Computed values

| Formula | System | Functional | Remark | C_Q(⁶⁷Zn) [MHz] | ηQ |
|---|---|---|---|---|---|
| InGaZnO4 (amorphous, low density, 4.75 g/cm³) | Zn atom (bonded to 4 O at 1.87 to 2.05 Å), melt-quench model no. 5, without defects | DFT-r2SCAN | such values missed their lab check; a learned potential made the glass | 26.8 | 0.65 |